Calculated properties

WFe2Ni (100) (I-4m2), 7.2-Å-thick slab; r2SCAN+rVV10; vacuum work function: 4.73 eV
Hf6ZnSn2, (10-10) film, about 13 Å thick (on the ordered crystal's own axes), with Sb for the outermost Sn; DFT (LDA); DOS within ~0.2 eV of EF: 0.947 states/eV per atom
Zr3TiWSi3 (P-6c2), Hf substituting for Ti, 1 in 4; DFT (r2SCAN); energy of substitution: 0.34 eV
MnPd3 (P63/mmc), neutral Pd vacancy, 24-atom cell; HSE12s; DOS within ~0.4 eV of EF: 0.408 states/eV per atom; degree of spin polarisation around EF: -44.23 %; net μ_spin per cell: 30.35 μ_B; largest local spin magnetic moment μ_spin: 4.601 μ_B
ScZr2In3 (Cmmm), substitutional Lu on the Sc site, 1/6 substitution; hybrid DFT (HSE06); DOS within ~0.4 eV of EF: 0.609 states/eV per atom
MgHfZrAg (110) (P4mm), 6.7-Å-thick slab; DFT-PBEsol; vacuum work function: 3.77 eV
MoCo4 (C2/m); DFT (r2SCAN); DOS within ~0.4 eV of EF: 0.852 states/eV per atom; degree of spin polarisation around EF: -60.98 %; largest local spin magnetic moment μ_spin: 1.567 μ_B; polycrystalline Poisson's ratio ν (Hill average): 0.298; polycrystalline P-wave velocity: 5.352 km s⁻¹; shear sound speed (polycrystalline): 2.873 km s⁻¹
ScAgTe2 (001) (P-421m), 9.1-Å-thick slab; hybrid DFT (HSE06); mean nearest-neighbor separation: 2.818 angstrom; vertical distance between the film's topmost and bottommost nuclei: 7.346 angstrom; minimum atomic pair distance r_min: 2.774 angstrom
AgS2 (Fmmm), substitutional Hg on the Ag site, 1/10 substitution; HSE06+D3(BJ) (remark: doubtful: it includes the strain energy of another functional's geometry); energy of substitution: 0.41 eV
TaMo3Se8 (P-6m2), substitutional Bi on the Se site (site 3 of 4), 12.5% Bi-doped; rev-vdW-DF2; DOS within ~0.4 eV of EF: 0.359 states/eV per atom
Ca2CuFeO3S (P4/nmm), (100) surface, 9.4 Å film; hybrid DFT (HSE06) (remark: doubtful); electron affinity (EA): 2.79 eV
Ba2Sr2Zn, (001) thin film, around 13 Å in thickness, indices relative to the ordered structure's axes, outermost Sr exchanged for Eu; HSE12s; calculated bandgap energy: 0.00 eV
MgCoCrS4 (Imma), Al substituting for Cr, 1 in 4; DFT-PBEsol; energy of substitution: -1.18 eV
PdPt3Se8 (R-3); DFT-PBEsol; formation energy per atom: -0.26 eV/atom
LaRhSn2 (P21/m); DFT-PBEsol; atomic volume: 23.0 Å³ per atom
Mg2CdZnS4 (010) (Cm), 8.0-Å-thick slab; DFT (LDA) (remark: doubtful: it includes the strain energy of another functional's geometry); E_surf: 0.65 J/m²